{"compound": "otherwise clean (10-10) surface of β-Si3N4 at an adsorbed HCl coverage of 3.0 nm⁻²", "system": "1.32 nm² cell", "method": "r2SCAN+rVV10", "remark": "a rebuilt layer, which a real surface needn't reach; from a provisional projection", "bond-averaged Cl-Si ICOHP for added Cl atoms with Si coordination number 1 [eV]": -7.66, "ICOBI bond index of the Cl–Si bonds, averaged over added Cl with Si coordination number 1": 0.87}